Task: estimate the r2SCAN+rVV10 with HSE06 band edges result for Nb on Zr's site in Cs2Ac2ZrSe6 in C2/m.
Answer: donor level (1+/0) above E_v 1.43 eV, donor level (1+/0) below E_c 1.25 eV, acceptor level (0/1-) above E_v 1.98 eV, acceptor level (0/1-) below E_c 0.70 eV, double acceptor level (1-/2-) above E_v 2.65 eV and double acceptor level (1-/2-) below E_c 0.03 eV

Q: What does r2SCAN give for a dilute Cu solute in SmRhSn in P-62m (remark: it replaces Rh; with a chemical potential of -1.03 eV for the replaced atom)?
A: The solution energy relative to the elemental solute is -0.17 eV.